Simulation summary

Task: estimate the LAK result for BaSrCrBiSe6 (space group F-43m).
Answer: theoretical energy gap 0.0 eV

Task: estimate the GLLB-SC result for HfTiO4 (space group P-4m2) (under an applied pressure of 9 GPa) (remark: doubtful).
Answer: mh* (harmonic average over directions) 1.417 m_e

Q: What does PBEsol give for Cd2SSe (space group P3m1) (+2.25% biaxial strain in the (11-20) plane)?
A: The volume per atom is 27 Å³ per atom.

Task: estimate the r2SCAN result for Pb2BiNbO6 (space group P4/mmm).
Answer: near-Fermi-level density of states (DOS, window half-width ≈ 0.2 eV) 0.174 states/eV per atom

Q: What does PBE give for a 2D sheet of ZrSe2 (remark: without LO-TO splitting)?
A: The top zone-centre optical mode is 248 cm^-1.

Task: estimate the PET-OMAD-S (machine-learned potential) result for WO3 (space group Pm-3m) (remark: without LO-TO splitting).
Answer: top zone-centre optical mode 582 cm^-1

Q: What does PBE give for KLaSn2O6 (space group P4/mmm) (+1% (110) biaxial strain)?
A: The strain along the (110) plane normal is -0.688 %.

Task: estimate the GW (G0W0@PBE) result for zinc-blende AlP (space group F-43m) (-1.5% [110] uniaxial strain).
Answer: theoretical minimum direct energy gap 4.079 eV
In the lab, unstrained AlP (zincblende, F-43m) shows a smallest direct gap of 3.62 eV (298 K).

Task: estimate the PBEsol result for MgIn2O4 (space group I4/mmm).
Answer: enthalpy of formation -1.6 eV atom⁻¹

Q: What does rev-vdW-DF2 give for MgSnO2 (space group P4mm)?
A: The enthalpy of formation is -2.0 eV atom⁻¹.

Q: What does LDA give for SnGe (space group I-4m2) (under an applied pressure of 2 GPa)?
A: The volume per atom is 22 Å³ per atom.

Q: What does PBE give for SnGeSi2O8 (space group Cmm2) (-3% biaxial strain in the (001) plane)?
A: The me* is 0.29 m_e.

Task: estimate the PBE result for AuCuV2Se4 (space group P-6m2) (in the AuCuV2S4 lattice).
Answer: ⟨dNN⟩ 2.275 Å and avg. NN distance at the Se site (4 neighbors) 2.342 Å

Task: estimate the SevenNet-l3i5 (machine-learned potential) result for FeCoPdNi (space group Pmmm) (+1.5% uniaxial strain along [010]).
Answer: E_strained − E_unstrained 0.953 meV per atom and σ (uniaxial, tension positive) 1.665 GPa

Q: What does rev-vdW-DF2 give for ZrPtS4 (space group P2/m) (+0.75% (100) biaxial strain)?
A: The volume per atom is 21 Å³ per atom.

Q: What does PBE give for Fe5CoNi4 (space group P2/m)?
A: The near-Fermi-level density of states (DOS, window half-width ≈ 0.2 eV) is 0.726 states/eV per atom, the spin polarization around the Fermi energy is -45.99 % and the largest local magnetic moment (spin contribution) is 2.631 μ_B.

Task: estimate the PBE result for TaPbSe2 (space group P-6m2) (-2% uniaxial strain along [11-20]) (remark: doubtful).
Answer: E_strained − E_unstrained 3.447 meV per atom

Task: estimate the BLYP result for face-centered cubic Ru.
Answer: compression modulus 264 GPa
Experiment gives Ru (P63/mmc) a bulk modulus of 320 GPa.

Task: estimate the SevenNet-l3i5 (machine-learned potential) result for VMoCo2Si2 (space group P-4m2) (under an applied pressure of 3 GPa).
Answer: volume per atom 14 Å³ per atom

Task: estimate the HSE06 result for Sr2RuNbO6 (space group P4/mcc).
Answer: largest local magnetic moment (spin contribution) 0.000 μ_B

Task: estimate the r2SCAN result for Zr3TiPt4Si4 (space group Pm) (+2% (001) biaxial strain).
Answer: a 6.699 Å, lattice constant b 3.960 Å, unit-cell edge length c 7.414 Å, volumetric mass density 10.25 g/cm^3, ⟨dNN⟩ 2.554 Å and shortest bond length from Pt to its first coordination sphere 2.420 Å

Task: estimate the PBEsol result for HfTiNb2N4 (space group P2/m) (-0.5% [001] uniaxial strain).
Answer: a 5.344 Å, lattice constant b 3.083 Å, unit-cell edge length c 5.356 Å, volumetric mass density 9.336 g/cm^3, ⟨dNN⟩ 2.159 Å and shortest bond length from Ti to its first coordination sphere 2.133 Å

Q: What does CHGNet 0.3.0 (machine-learned potential) give for CdCo3O4 (space group Pm) (remark: not the ground state)?
A: The Hill shear modulus is 17.72 GPa, the E_Hill is 49.93 GPa, the isotropic Poisson ratio (VRH) is 0.409, the longitudinal acoustic velocity (polycrystalline average) is 4.580 km s⁻¹, the S-wave velocity of the polycrystalline material is 1.797 km s⁻¹ and the elastic Debye temperature θD is 255.5 K.

Q: What does PBEsol give for LiNbO2 (space group P63/mmc) (+1% biaxial strain in the (11-20) plane, other dimensions held)?
A: The lowest ω_opt(Γ) (< 0 if imaginary) is 63.97 cm^-1, the mean electronic dielectric constant ε∞ is 8.541 and the directionally averaged long-wavelength refractive index is 2.922.